| formula | space group | system | theory | remark | Sb 3d core-electron binding energy shift (ΔCEBE) relative to the pristine lattice [eV] |
|---|---|---|---|---|---|
| zinc-blende GaSb | F-43m | vacancy of Sb, charge +1, atom: Sb with 4 Ga at 2.61 to 2.69 Å, 4.4 Å from the defect | PBEsol ΔSCF on r2SCAN geometries | such values missed their lab check, which had only other elements; one k-point can split like atoms by about 0.3 eV | 0.24 |